DFT results

DFT (r2SCAN) run on Cu2Nd4O7 in C2/m finished: mean Bader charge (Nd) = 2.15 e, mean Bader charge (Cu) = 0.53 e, mean Bader charge (O) = -1.38 e
DFT (r2SCAN) run on Co2Al3 in I4/mmm finished: mean Bader charge (Co) = -2.43 e, mean Bader charge (Al) = 1.62 e
DFT (r2SCAN) run on Ga3IrCa4 in Pmm2 finished: mean Bader charge (Ca) = 1.34 e, mean Bader charge (Ir) = -2.01 e, mean Bader charge (Ga) = -1.11 e
r²SCAN+rVV10 run on CuSBr in P-3m1 finished: mean Bader charge (Cu) = 0.72 e, mean Bader charge (S) = -0.28 e, mean Bader charge (Br) = -0.44 e
DFT (r2SCAN) run on AgTaSc2 in P4/mmm finished: mean Bader charge (Sc) = 1.35 e, mean Bader charge (Ta) = -1.46 e, mean Bader charge (Ag) = -1.24 e
DFT (r2SCAN) run on Bi2PrLi3 in P-3m1 finished: mean Bader charge (Li) = 0.86 e, mean Bader charge (Pr) = 1.56 e, mean Bader charge (Bi) = -2.07 e
DFT (r2SCAN) run on Mo3GaS6 in Imm2 finished: mean Bader charge (Ga) = 1.29 e, mean Bader charge (Mo) = 1.26 e, mean Bader charge (S) = -0.84 e
DFT (r2SCAN) run on Sn4Ag4La3 in Immm finished: mean Bader charge (La) = 1.49 e, mean Bader charge (Ag) = -0.45 e, mean Bader charge (Sn) = -0.66 e